Simulation summary

## Ho<sub>2</sub>V<sub>6</sub>Ni<sub>6</sub>P<sub>7</sub> (P-6, no. 174)
GGA-PBE results
E<sub>f</sub>: -0.84 eV/atom